DFT results

With DFT (PBEsol), we obtain for the band of the antisymmetric deformation of CH3 bonded to Hf (2 modes per cell) at the reacting site after the step O-H* + Hf(MeCp)2Me(OMe) → O-Hf(MeCp)2Me* + MeOH on Q³ α-cristobalite SiO<sub>2</sub>(101) surface (4.9 SiOH nm⁻²) (1.6 nm² supercell) (remark: not checked against measurements; the product may have lower forms) an out-of-plane IR intensity per cell of 3.6 km/mol.